Calculated properties

r2SCAN+rVV10//rev-vdW-DF2 gives the reaction Cu(dmap)2* → Cu(dmap)* + dmap* on Al/Cu-terminated η2-CuAl(001) (axes b < c < a) (dmap: 1-dimethylamino-2-propoxide) (remark: the same calculation in rev-vdW-DF2 missed its lab check; the saddle has no imaginary mode on a rigid slab; it probably has a faster way to split) an Ea from the adsorbed reactant of 0.76 eV and an Ea,app (from the gas-phase reactant) of -4.46 eV. r2SCAN+rVV10//rev-vdW-DF2 predicts that dissociation of adsorbed HCOOH into adsorbed HCO and OH on Ir(211) with 1.6 cyclopentadienyl (Cp) per nm² already adsorbed (lateral cell area: 1.82 nm²) (remark: the same calculation in rev-vdW-DF2 missed its lab check on clean surfaces' barriers) has an Ea from the adsorbed reactant of 0.40 eV and a reverse activation barrier from the separately adsorbed products of 1.33 eV. optB88-vdW//rev-vdW-DF2 predicts that the reaction Mo(N(CH3)2)4* → Mo(CH3NCH2)(N(CH3)2)3* + H* on Mo(321) precovered with 6.6 CO per nm² (1.67 nm² cell) (remark: the same calculation in rev-vdW-DF2 missed its lab check on clean surfaces' barriers; the layer rearranges into a higher form than its reference, and a lower one may exist) has an Ea from the adsorbed reactant of 0.66 eV. RPBE//rev-vdW-DF2 gives RuCl2(ads) → RuCl(ads) + Cl(ads) on RuAl(110) with mixed Al/Ru termination (remark: the barrier may be too low, as DFT didn't follow the whole path) an Ea from the adsorbed reactant of 0.39 eV.